Computed values

We ran r2SCAN on Co4Mn4SbAs3 (P-43m) and found that its largest atomic moment is 3.61 μB, its magnetisation is 0.79 T, its size of the spin polarisation at Fermi level is 90 % and its lead of parallel spins over the best other order is 13 meV per magnetic atom.
We ran r2SCAN on DyMnB4 (Pbam) (remark: 4f moments left out) and found that its largest atomic moment is 2.20 μB, its magnetisation is 0.00 T, its size of the spin polarisation at Fermi level is 0.00 % and its lead of parallel spins over the best other order is -17 meV per magnetic atom.
We ran r2SCAN on PrFeO4 (praseodymium iron oxide) (Cmc21) (remark: 4f moments left out) and found that its largest atomic moment is 2.24 μB, its magnetisation is 0.00 T and its lead of parallel spins over the best other order is -11 meV per magnetic atom.
We ran r2SCAN+U on NbNiSbO6 (P42nm) and found that its largest atomic moment is 1.71 μB, its magnetisation is 0.00 T and its lead of parallel spins over the best other order is -4 meV per magnetic atom.